Computed values

* the product complex of the gas-phase ligand exchange Ru(Me-amd)2(CO)2 + SiH2Cl2 → Ru(Me-amd)Cl(CO)2 + SiH2ClN(C(CH3)(NCH3))(CH3), singlet; Me-amd: N,N'-dimethylacetamidinate: PBE0-D3(BJ)//ωB97X-D3(BJ) (remark: not checked against measurements) H − H(separated reactants) at 298 K -48.1 kJ mol⁻¹
* the reactant complex of the gas-phase oxidative addition RhCl(PF3) + CH4 → RhH(CH3)Cl(PF3), triplet: PBE0-D3(BJ)//ωB97X-D3(BJ) (remark: not checked against measurements; a structure keeps a stray imaginary mode) H − H(separated reactants) at 298 K -11.9 kJ mol⁻¹
* initial complex formed between WOCl4 and N2H4 in the gas phase before protolytic cleavage to WO(NH2NH)Cl3 and HCl, calculated as a singlet: PW6B95-D3(BJ)//ωB97X-D3(BJ) (remark: not checked against measurements) H − H(separated reactants) at 298 K -96.0 kJ mol⁻¹
* gas-phase SiF4 + Al(CH3)3 ligand-exchange product complex before dissociation into SiF3CH3 and Al(CH3)2F, calculated as a singlet: r2SCAN-D4//ωB97X-D3(BJ) (remark: not checked against measurements) H − H(separated reactants) at 298 K -117.5 kJ mol⁻¹
* Si(CH3)3(OCH3)···Si(OH)(OSiH3)3 reactant complex on the gas-phase pathway to Si(OH)(CH3)3 + Si(OCH3)(OSiH3)3, singlet; second reactant: a molecular model of a lone silanol; surface modeled: silica: r2SCAN-D4//ωB97X-D3(BJ) (remark: not checked against measurements) H − H(separated reactants) at 298 K -42.5 kJ mol⁻¹
* entrance complex for the Al(CH2)(CH3)Cl + H2 abstraction channel of the gas-phase H + Al(CH3)2Cl reaction, total electron spin 1/2: r2SCAN-D4//ωB97X-D3(BJ) (remark: not checked against measurements) H − H(separated reactants) at 298 K -50.7 kJ mol⁻¹
* initial complex formed between Rh(CH2CHCH2)(CO) and H2O in the gas phase before the oxidative-addition step that yields RhH(CH2CHCH2)(OH)(CO), calculated as a singlet: PW6B95-D3(BJ)//ωB97X-D3(BJ) (remark: not checked against measurements) H − H(separated reactants) at 298 K -59.2 kJ mol⁻¹
* an intermediate of the gas-phase silylation PtCl2(CO)2 + Si2H6 → Pt(SiH3)Cl(CO)2 + SiH3Cl, singlet, whose only reacting bonds are the old Pt-Cl and the new Pt-Si: r2SCAN-D4//ωB97X-D3(BJ) (remark: not checked against measurements) H − H(separated reactants) at 298 K -15.2 kJ mol⁻¹
* encounter complex for gas-phase conversion of Rh(CH2CHCH2)3 and AlCl3 into Rh(CH2CHCH2)2Cl and Al(CH2CHCH2)Cl2 by ligand exchange, calculated as a singlet: PBE0-D3(BJ)//ωB97X-D3(BJ) (remark: not checked against measurements) H − H(separated reactants) at 298 K -82.6 kJ mol⁻¹
* product complex of the gas-phase ligand exchange Pt(acac)2 + AlCl3 → Pt(acac)Cl + Al(acac)Cl2, singlet; acac: acetylacetonate: ωB97M-V//ωB97X-D3(BJ) (remark: not checked against measurements) H − H(separated reactants) at 298 K -179.2 kJ mol⁻¹
* reactant complex of the gas-phase ligand exchange Ti(N(CH3)2)2Cl2 + AlH3 → TiH(N(CH3)2)Cl2 + AlH2(N(CH3)2), calculated as a singlet: PBE0-D3(BJ)//ωB97X-D3(BJ) (remark: not checked against measurements) H − H(separated reactants) at 298 K -97.4 kJ mol⁻¹
* the reactant complex of the gas-phase abstraction BBr3 + SiH3 → BBr2 + SiH3Br, doublet: PBE0-D3(BJ)//ωB97X-D3(BJ) (remark: not checked against measurements) H − H(separated reactants) at 298 K -61.8 kJ mol⁻¹